DFT results

Within r²SCAN, In4SbAs3 (P-43m) is found to have a G_Hill of 25.75 GPa, an E_VRH of 66.46 GPa, an elastic stiffness constant C11 of 75.71 GPa, an elastic stiffness constant C12 of 41.37 GPa, an elastic stiffness constant C44 of 33.79 GPa and an isotropic Poisson ratio (VRH) of 0.290.

Within r²SCAN, MgCd4ZnTe6 (Cm, No. 8) (biaxially strained by +0.5% in the (001) plane) is found to have a longest Zn bond length in the first coordination shell of 2.714 angstrom.

Within PBE+D3(BJ), MoCrS4 (P-6m2, No. 187) (biaxially strained by -1.2% in the (0001) plane) (remark: without LO-TO splitting) is found to have a highest phonon wavenumber at q = 0 (without LO–TO splitting) of 506 cm-1.

C15 CsBi2 was studied in DFT-LDA, where its calculated bandgap energy equals 0.00 eV. Experimentally, it has a band gap of 0 eV (a metal, no gap).